## NiAu₃ (space group #194)
hybrid DFT (HSE06) results
calculated band gap: 0.0 eV

## Zr₃S₂Se₄ (space group #164)
HSE12s results
calculated band gap: 0.9 eV